First-principles data

At the RPBE level, the Σ89 (994)[1-10] symmetric tilt grain boundary in bcc Ta (remark: the same calculation in r2SCAN missed its lab check; may depend on the cell's size) shows a grain boundary energy of 1.269 J/m². According to GGA-PBEsol, the Σ33 (441)[1-10] STGB in CsCl-type IrAl (remark: not checked against measurements) has a grain boundary energy of 1.461 J/m². According to GGA-PBEsol, the Σ25 (430)[001] symmetric tilt grain boundary in rock-salt MgO (remark: not checked against measurements; may depend on the cell's size) has a grain boundary energy of 1.456 J/m². At the r²SCAN level, the Σ3 (44-5)/(-2-27) asymmetric tilt boundary about [1-10] in CsCl-type RhAl (remark: not checked against measurements) shows a grain boundary energy of 1.049 J/m² and an excess volume per area of 0.40 Å. According to r²SCAN, the Σ3 (111)[1-10] symmetric tilt grain boundary in fluorite NiSi2 (remark: not checked against measurements) has a grain boundary energy of 0.639 J/m² and an excess volume per area of 0.82 Å. At the r²SCAN level, the asymmetric 50.1° grain boundary (2 -3 0)/(-2 8 -7) (Σ39) in fcc Al (remark: not checked against measurements; a lower structure may exist; sensitive to the k-points) shows a grain boundary energy of 0.68 J/m². At the RPBE level, the (40-45) twin boundary in WC-type TaN (remark: not checked against measurements; a lower structure may exist) shows a grain boundary energy of 2.082 J/m². According to GGA-PBEsol, the Σ37 (750)[001] symmetric tilt grain boundary in fcc Cu (remark: the same calculation in r2SCAN missed its lab check) has a grain boundary energy of 0.809 J/m². According to RPBE, [1-100](11-22) STGB of hcp Re (remark: the same calculation in r2SCAN missed its lab check) has a grain boundary energy of 0.560 J/m². At the GGA-PBEsol level, the (11-26) twin boundary in WC-type MoP (remark: not checked against measurements) shows a grain boundary energy of 1.993 J/m². According to GGA-PBEsol, the (20-21)[1-210] symmetric tilt grain boundary in AlB2-type TiB2 (remark: not checked against measurements) has a grain boundary energy of 2.359 J/m². At the r²SCAN level, the asymmetric 61.9° grain boundary (1 -5 5)/(-7 -1 1) (Σ17) in CsCl-type RuAl (remark: not checked against measurements; a lower structure may exist) shows a grain boundary energy of 1.63 J/m².